According to DFT-r2SCAN, ZrCoSi3 in #65 has an average DOS within approximately ±0.4 eV of the Fermi level of 0.305 states/eV per atom. According to DFT-HSE06, SrMo8C9 in #160 (dopants far apart) has an average DOS within approximately ±0.4 eV of the Fermi level of 0.357 states/eV per atom. According to DFT-PBEsol, Ti4MnSe8 in I-4m2 has an average DOS within approximately ±0.4 eV of the Fermi level of 0.645 states/eV per atom, a spin polarization around the Fermi energy of 27.54 % and a largest local spin magnetic moment μ_spin of 3.928 μB. According to r2SCAN+SOC, CaAu2GaGe in #129 has an average DOS within approximately ±0.4 eV of the Fermi level of 0.389 states/eV per atom. According to r2SCAN+rVV10, Y3VPd12 in #123 has an average DOS within approximately ±0.4 eV of the Fermi level of 0.474 states/eV per atom. At the SOGGA11 level, TiTaNiAu in #99 shows an average DOS within approximately ±0.4 eV of the Fermi level of 0.544 states/eV per atom. At the TM level, Mo5Ge3C in #193 shows an average DOS within approximately ±0.4 eV of the Fermi level of 0.728 states/eV per atom. At the DFT-HSE06 level, a neutral In-on-Rh antisite in RhPd2In4 in I4/mmm (28-atom cell) shows an average DOS within approximately ±0.4 eV of the Fermi level of 0.324 states/eV per atom. At the DFT-r2SCAN level, a neutral Zn interstitial (Zn_i) in ZnCr2Te4 in #227 (supercell of 28 atoms) shows an average DOS within approximately ±0.4 eV of the Fermi level of 0.247 states/eV per atom, a spin polarization around the Fermi energy of 91.23 %, a net magnetic moment of the simulation cell (spin only) of 25.96 μB and a largest local spin magnetic moment μ_spin of 3.548 μB. According to DFT-r2SCAN, Mn23C6 in #225 (remark: doubtful) has an average DOS within approximately ±0.4 eV of the Fermi level of 0.699 states/eV per atom, a spin polarization around the Fermi energy of 6.25 % and a largest local spin magnetic moment μ_spin of 3.490 μB. According to DFT (LDA), Cl substituting for Se in PtBi2Se in R-3m (1 in 7) has an average DOS within approximately ±0.4 eV of the Fermi level of 0.494 states/eV per atom. At the DFT-PBEsol level, ordered Hf1.5Zr0.5Mn in #123 shows an average DOS within approximately ±0.4 eV of the Fermi level of 1.356 states/eV per atom.